- Pd$_2$B (space group Pnnm), Au-for-Pd substitution, substituted fraction x = 1/16: HSE06 (remark: doubtful: it includes the strain energy of another functional's geometry) substitutional energy 1.24 eV